Simulation summary

Mn2SSe in R-3m, +2.4% biaxial strain in the (11-20) plane by PBEsol (remark: not the ground state) => DOS within ~0.2 eV of E_F 0.589 states/eV per atom, avg. Fermi velocity v_F 4.650 10⁵ m/s, spin polarization P close to the Fermi level -15.46 %, largest local magnetic moment (spin contribution) 3.814 μ_B, total energy per atom referenced to zero strain 6.748 meV atom⁻¹, average in-plane stress (tensile positive) 2.786 GPa
monoclinic Hf₃Ge₂SiN₈ in Pm, no. 6 by mBJ (remark: doubtful) => hole eff. mass (directional harmonic avg.) 1.764 m_e